{"formula": "dissociation of adsorbed RuOF4 into adsorbed RuOF3 and F on CH3-precovered Ru(0001) (5.9 CH3 per nm²)", "case": "1.02 nm² surface supercell", "xc": "harmonic transition-state theory on optB88-vdW//rev-vdW-DF2", "remark": "the same calculation in rev-vdW-DF2 missed its lab check on clean surfaces' barriers; the saddle has no imaginary mode on a rigid slab; may be too fast, as any rise to the separated fragments isn't counted", "log₁₀ of the forward rate constant k_f (s⁻¹) at 200 °C": 9.3, "log₁₀ of the forward rate constant k_f (s⁻¹) at 300 °C": 10.0, "log₁₀ of the forward rate constant k_f (s⁻¹) at 400 °C": 10.5}
{"formula": "the reaction Ni(iPr-amd)2* → Ni(CH3CH(CH3)NC(CH2)NCH(CH3)CH3)(iPr-amd)* + H* on Ni/Si-terminated NiSi(111) precovered with 3.9 Cl per nm²", "case": "1.54 nm² cell, iPr-amd: N,N'-diisopropylacetamidinate", "xc": "harmonic transition-state theory on r2SCAN+rVV10//rev-vdW-DF2", "remark": "the same calculation in rev-vdW-DF2 missed its lab check on clean surfaces' barriers; the surface itself rearranges; the layer rearranges into a higher form than its reference, and a lower one may exist; an adsorbed state may be short-lived; the saddle has no imaginary mode on a rigid slab; the search may have missed a lower arrangement of the layer; may be too fast, as any rise to the separated fragments isn't counted", "log₁₀ of the forward rate constant k_f (s⁻¹) at 200 °C": -1.7, "log₁₀ of the forward rate constant k_f (s⁻¹) at 300 °C": 0.8, "log₁₀ of the forward rate constant k_f (s⁻¹) at 400 °C": 2.5}
{"formula": "reaction Rh(CH2CHCHCH2)(Cp)* + O* → Rh(CH2CHCCH2)(Cp)* + OH* on Rh(111) precovered with 10.2 O per nm²", "case": "1.57 nm² surface supercell", "xc": "harmonic transition-state theory on r2SCAN+rVV10//rev-vdW-DF2", "remark": "the same calculation in rev-vdW-DF2 missed its lab check on clean surfaces' barriers; an adsorbate's ring lies on the surface, and has nearly left its metal; the barrier may be too high, as the path starts above the reactants' lowest state; the slab's lower magnetic state isn't used; may be too fast, as any rise to the separated fragments isn't counted", "200 °C forward rate constant per site at unit coverages, log10(k/s⁻¹)": -11.5, "300 °C forward rate constant per site at unit coverages, log10(k/s⁻¹)": -7.0, "400 °C forward rate constant per site at unit coverages, log10(k/s⁻¹)": -3.9}
{"formula": "reaction Al(dmap)* → Al* + dmap* on Al-terminated θ-CuAl2(001) precovered with 2.7 dmap per nm²", "case": "1.83 nm² cell, dmap: 1-dimethylamino-2-propoxide", "xc": "harmonic transition-state theory on rev-vdW-DF2", "remark": "this method missed its lab check on clean surfaces' barriers; the surface itself rearranges; the layer rearranges into a higher form than its reference, and a lower one may exist; the search may have missed a lower arrangement of the layer; only an estimate, as no saddle converged; may be too fast, as any rise to the separated fragments isn't counted", "log₁₀ of the forward rate constant k_f (s⁻¹) at 200 °C": 1.0, "log₁₀ of the forward rate constant k_f (s⁻¹) at 300 °C": 2.6, "log₁₀ of the forward rate constant k_f (s⁻¹) at 400 °C": 3.7}
{"formula": "the reaction SiH(CH3)3* → Si(CH3)3* + H* on Mo(110) precovered with 2.3 acac per nm²", "case": "1.75 nm² cell, acac: acetylacetonate", "xc": "harmonic transition-state theory on r2SCAN+rVV10//rev-vdW-DF2", "remark": "the same calculation in rev-vdW-DF2 missed its lab check on clean surfaces' barriers; the layer has a lower arrangement that the search missed; may be too fast, as any rise to the separated fragments isn't counted", "log₁₀ of the forward rate constant k_f (s⁻¹) at 200 °C": 6.3, "log₁₀ of the forward rate constant k_f (s⁻¹) at 300 °C": 7.0, "log₁₀ of the forward rate constant k_f (s⁻¹) at 400 °C": 7.6, "log10 of the reactive sticking coefficient at 300 °C, neglecting site blocking by the layer": -5.0}
{"formula": "the reaction CH* → C* + H* on Al-terminated NiAl(100)", "xc": "harmonic transition-state theory on rev-vdW-DF2", "remark": "this method missed its lab check on barriers", "log₁₀ of the forward rate constant k_f (s⁻¹) at 200 °C": -1.0, "log₁₀ of the forward rate constant k_f (s⁻¹) at 300 °C": 1.5, "log₁₀ of the forward rate constant k_f (s⁻¹) at 400 °C": 3.3, "log10(k_rev/s⁻¹) at 300 °C, per site at unit coverages": -0.4}
{"formula": "H transfer to the surface (SiH4* → SiH3* + H*) on the Si-terminated (112) slab of tetragonal MoSi2 with a preadsorbed Cl layer of 4.8 atoms nm⁻²", "case": "1.24 nm² surface supercell", "xc": "harmonic transition-state theory on optB88-vdW//rev-vdW-DF2", "remark": "the same calculation in rev-vdW-DF2 missed its lab check on clean surfaces' barriers; the saddle has no imaginary mode on a rigid slab", "log₁₀ of the forward rate constant k_f (s⁻¹) at 200 °C": 7.1, "log₁₀ of the forward rate constant k_f (s⁻¹) at 300 °C": 7.7, "log₁₀ of the forward rate constant k_f (s⁻¹) at 400 °C": 8.2}
{"formula": "the reaction HfNI3* → HfI3* + N* on Hf/N-terminated HfN(100)", "xc": "harmonic transition-state theory on optB88-vdW//rev-vdW-DF2", "remark": "the same calculation in rev-vdW-DF2 missed its lab check on barriers; further bonds break past the saddle", "log₁₀ of the forward rate constant k_f (s⁻¹) at 200 °C": -21.9, "log₁₀ of the forward rate constant k_f (s⁻¹) at 300 °C": -15.8, "log₁₀ of the forward rate constant k_f (s⁻¹) at 400 °C": -11.6, "log10(k_rev/s⁻¹) at 300 °C, per site at unit coverages": 8.4}
{"formula": "conversion of adsorbed CpIr(cod) plus adsorbed O into adsorbed CpIr(cyclo[CCH2CH2CHCHCH2CH2CH]) plus adsorbed OH on iridium (100)", "case": "cod: 1,5-cyclooctadiene", "xc": "harmonic transition-state theory on RPBE//rev-vdW-DF2", "remark": "a lower path, on which other bonds change too, may exist; a much lower path may exist", "200 °C forward rate constant per site at unit coverages, log10(k/s⁻¹)": -7.1, "300 °C forward rate constant per site at unit coverages, log10(k/s⁻¹)": -3.6, "400 °C forward rate constant per site at unit coverages, log10(k/s⁻¹)": -1.2}
{"formula": "the reaction Co(acac)2* → Co(CH3C(O)CHC(CH2)O)(acac)* + H* on Si-terminated CoSi2(111) precovered with 2.7 N(CH3)2 per nm²", "case": "1.49 nm² cell, acac: acetylacetonate", "xc": "harmonic transition-state theory on optB88-vdW//rev-vdW-DF2", "remark": "the same calculation in rev-vdW-DF2 missed its lab check on clean surfaces' barriers; may be too fast, as any rise to the separated fragments isn't counted", "log₁₀ of the forward rate constant k_f (s⁻¹) at 200 °C": 3.8, "log₁₀ of the forward rate constant k_f (s⁻¹) at 300 °C": 5.2, "log₁₀ of the forward rate constant k_f (s⁻¹) at 400 °C": 6.2, "log10 of the reactive sticking coefficient at 300 °C, neglecting site blocking by the layer": 0.0}
{"formula": "Al(C2H5)3* → Al(C2H5)2* + C2H5* step on a mixed Al/Sc-terminated Al3Sc(111) slab carrying 3.4 co-adsorbed N(CH3)2 per nm²", "case": "1.16 nm² surface supercell", "xc": "harmonic transition-state theory on rev-vdW-DF2", "remark": "this method missed its lab check on clean surfaces' barriers; the layer rearranges into a higher form than its reference, and a lower one may exist; may be too fast, as any rise to the separated fragments isn't counted", "log₁₀ of the forward rate constant k_f (s⁻¹) at 200 °C": 1.5, "log₁₀ of the forward rate constant k_f (s⁻¹) at 300 °C": 2.9, "log₁₀ of the forward rate constant k_f (s⁻¹) at 400 °C": 3.9}
{"formula": "dissociation of adsorbed Si3H8 to adsorbed SiH3SiH2 and SiH3 on Si-terminated HfSi(210) (lattice constants b < c < a)", "xc": "harmonic transition-state theory on rev-vdW-DF2", "remark": "this method missed its lab check on barriers; an adsorbate has partly split", "log₁₀ of the forward rate constant k_f (s⁻¹) at 200 °C": 11.8, "log₁₀ of the forward rate constant k_f (s⁻¹) at 300 °C": 11.9, "log₁₀ of the forward rate constant k_f (s⁻¹) at 400 °C": 12.0, "log10(k_rev/s⁻¹) at 300 °C, per site at unit coverages": 7.6}
{"formula": "reaction Al(CH3CH(CH2)CH3)3* → Al(CH3CH(CH2)CH3)2* + CH3CH(CH2)CH3* on Al-terminated RuAl(100) precovered with 1.2 dmbd per nm²", "case": "1.61 nm² cell, dmbd: 2,3-dimethylbutadiene", "xc": "harmonic transition-state theory on RPBE//rev-vdW-DF2", "remark": "may be too fast, as any rise to the separated fragments isn't counted; the reactant is unbound in this method, so this means little", "log₁₀ of the forward rate constant k_f (s⁻¹) at 200 °C": -8.3, "log₁₀ of the forward rate constant k_f (s⁻¹) at 300 °C": -4.9, "log₁₀ of the forward rate constant k_f (s⁻¹) at 400 °C": -2.6}
{"formula": "Mo(C6H6)2_ads → Mo(C6H6)_ads + C6H6_ads on Mo2N(001) (β phase, Mo/N surface termination)", "xc": "harmonic transition-state theory on rev-vdW-DF2", "remark": "this method missed its lab check on barriers; an adsorbed state has a lower form, perhaps behind a barrier; the path may rise further; a lower path, on which other bonds change too, may exist; only an estimate, as no saddle converged", "log₁₀ of the forward rate constant k_f (s⁻¹) at 200 °C": 0.3, "log₁₀ of the forward rate constant k_f (s⁻¹) at 300 °C": 2.5, "log₁₀ of the forward rate constant k_f (s⁻¹) at 400 °C": 4.0}
{"formula": "dissociation SiH2Cl2* → SiHCl2* + H* on the mixed Ru/Si-terminated RuSi(110) surface (CsCl structure) precovered with 2.1 tmm per nm²", "case": "0.97 nm² cell, tmm: trimethylenemethane", "xc": "harmonic transition-state theory on optB88-vdW//rev-vdW-DF2", "remark": "the same calculation in rev-vdW-DF2 missed its lab check on clean surfaces' barriers; the surface itself rearranges; the layer rearranges into a higher form than its reference, and a lower one may exist; an adsorbed state may be short-lived; it may split as it lands", "log₁₀ of the forward rate constant k_f (s⁻¹) at 200 °C": 11.1, "log₁₀ of the forward rate constant k_f (s⁻¹) at 300 °C": 11.5, "log₁₀ of the forward rate constant k_f (s⁻¹) at 400 °C": 11.8}
{"formula": "reaction Co(tmeda)Cl2* → Co(CH3N(CH2)CH2CH2N(CH3)CH3)Cl2* + H* on Co/Si-terminated CoSi(100) precovered with 14.1 Si per nm²", "case": "1.56 nm² cell, tmeda: tetramethylethylenediamine", "xc": "harmonic transition-state theory on rev-vdW-DF2", "remark": "this method missed its lab check on clean surfaces' barriers; the surface itself rearranges; an adsorbed state may be short-lived; may be too fast, as any rise to the separated fragments isn't counted", "log₁₀ of the forward rate constant k_f (s⁻¹) at 200 °C": -2.7, "log₁₀ of the forward rate constant k_f (s⁻¹) at 300 °C": 0.3, "log₁₀ of the forward rate constant k_f (s⁻¹) at 400 °C": 2.4}